DFT results

Task: estimate the rev-vdW-DF2 result for HfVS2Se2 (P-3m1).
Answer: magnetic moment 0.16 Bohr magnetons per atom

Q: What does DFT (PBEsol) give for Al4IrNiCo2 (Pmm2)?
A: The magnetic moment is 0.08 Bohr magnetons per atom.

Q: What does HSEsol give for GaNi2Fe (P4/mmm) (at 7.5 GPa)?
A: The magnetic moment is 0.99 Bohr magnetons per atom.
When GaNi2Fe (orthorhombic martensite) at ambient pressure is measured, the saturation moment per atom is 0.792 μB (5 K).

Q: What does DFT (r2SCAN) give for Sn2V2S7Se (P3m1) (on the lattice of Nb2Sn2S7Se)?
A: The magnetic moment is 0.17 Bohr magnetons per atom.

Task: estimate the DFT (PBEsol) result for Ir4MnLa2As3 (P-4m2) (remark: not the ground state).
Answer: magnetic moment 0.21 Bohr magnetons per atom

Task: estimate the rSCAN result for Fe6CN2 (P-31m) (at 5 GPa).
Answer: magnetic moment 1.29 Bohr magnetons per atom

Q: What does DFT (LDA) give for CrLiSe2 (P-3m1)?
A: The magnetic moment is 0.75 Bohr magnetons per atom.

Task: estimate the BLYP result for Rh3Mn2In (P4/mmm) (+0.8% uniaxial strain along [001]).
Answer: magnetic moment 1.38 Bohr magnetons per atom

Q: What does hybrid DFT (HSE06) give for MnMgSe2 (P-4m2) (+1% biaxial strain in the (001) plane)?
A: The magnetic moment is 1.25 Bohr magnetons per atom.

Task: estimate the hybrid DFT (HSE06) result for V4CdO10 (Amm2) (+1.5% uniaxial strain along [001], other dimensions held).
Answer: magnetic moment 0.13 Bohr magnetons per atom

Task: estimate the rMS-RPBEl result for RbMnBi (P4/nmm) (remark: not the ground state).
Answer: magnetic moment 1.64 Bohr magnetons per atom

Q: What does DFT (PBEsol) give for MnCo2Pd9 (P4/mmm)?
A: The magnetic moment is 0.89 Bohr magnetons per atom.